At the rev-vdW-DF2 level, cyclo-C(CHC)CH(O)CHCCCH adsorbed on Ru(10-11) shows an adsorbate net charge from Bader charge analysis of -1.71 e, a work-function difference between the surface with and without the adsorbate, one adsorbate per 0.93 nm² of -0.44 eV and a highest unscaled harmonic adsorbate frequency ω$_{max}$ of 3024 cm⁻¹.